First-principles data

Crystal, Symmetry, Case, Method, Remark, E_vac − E_VBM (semilocal DFT) [eV], Electron affinity (semilocal DFT) [eV], measured
Cd2Sn2As3P, C2, (101) surface, r2SCAN+rVV10, -, 5.06, 4.74, -
inverse perovskite Ba3SiO(011) slab, -, -, r2SCAN+rVV10, from the mean of two faces 0.5 eV apart, 2.52, 2.10, -
Pb3SnTe4(110) slab, P4/mmm, atoms: as cut, r2SCAN+rVV10, -, 4.07, 3.69, -
magnesium orthogermanate(100) slab, Fd-3m, atoms: as cut, DFT (r2SCAN), -, 7.49, 3.37, -
Cd2ZnO3(01-12) slab, P-3m1, -, r2SCAN+rVV10, -, 5.05, 4.63, -
YTOS(100) slab, I4/mmm, -, DFT (r2SCAN), -, 5.22, 4.07, -
CaAg2Se2(10-11) slab, P-3m1, atoms: as cut, r2SCAN+rVV10, -, 4.20, 3.19, -
Ba2CdAs2(100) slab, Cmc2_1, -, r2SCAN+rVV10, -, 3.55, 2.68, -
SbSiTe3(0001) slab, R-3, against: water, r2SCAN+rVV10, -, 4.72, 4.00, -
Ca3PbSe4(01-18) slab, R-3m, -, r2SCAN+rVV10, about 0.6 eV more on a face of like energy, 4.51, 2.23, -
CdGaSbTe(010) slab, Pmn2_1, against: TiO2, r2SCAN+rVV10, -, 4.74, 3.86, -
corundum-type Mg4Ta2O9(10-12) slab, -, -, DFT (r2SCAN), -, 7.48, 2.57, -
PbTiO3, Pbam, "(001) surface, against: GaAs", DFT (r2SCAN), from the mean of two faces 1.1 eV apart; the crystal distorts in a learned potential, 5.25, 3.36, PbTiO3 (P4mm): ionisation energy 6.9 eV (valence band maximum relative to vacuum)
two-layer pseudowollastonite (calcium metasilicate), -, "(100) face, against: GaN", DFT (r2SCAN), -, 6.30, 0.85, -
La3GaO6(100) slab, Cmc2_1, -, r2SCAN+rVV10, -, 2.80, -1.60, -
Ge3Se2S, Pnma, (100) surface, r2SCAN+rVV10, -, 4.95, 3.77, -
ilmenite zinc metastannate(0001) slab, -, -, r2SCAN+rVV10, -, 7.05, 4.87, -
InGa2AlO6(010) slab, P-1, -, r2SCAN+rVV10, -, 6.79, 3.74, -
Ag2CdSiS4(010) slab, Pmn2_1, atoms: as cut, r2SCAN+rVV10, -, 5.13, 3.63, -
chalcopyrite copper gallium telluride(110) slab, I-42d, against: water, r2SCAN+rVV10, -, 4.77, 3.98, -
Al2Te3, Pmmn, (001) surface, r2SCAN+rVV10, -, 4.65, 3.85, -
NiAsO3, P-31m, "(0001) surface, against: GaAs", r2SCAN+U, -, 6.04, 3.64, -
cadmium metagermanate ilmenite(0001) slab, R-3, "atoms: as cut, against: water", r2SCAN+rVV10, -, 4.38, 2.04, -
rubidium tetrafluoroaluminate(110) slab, P4/mbm, -, r2SCAN+rVV10, -, 7.77, -0.44, -